DFT results

tungsten incorporated on aluminum sites at the Σ9 symmetric tilt GB (plane (221), rotation axis [1-10]) in CsCl-type RuAl, 3.75 solutes per nm² of boundary
functional: DFT-r2SCAN
remark: the solute's site lies off the boundary plane
shortest W–Ru interatomic distance: 2.51 Å
shortest W–Al interatomic distance: 2.83 Å
tungsten solute charge by Bader partitioning: 0.78 e
expansion normal to the boundary relative to the clean boundary: 0.13 Å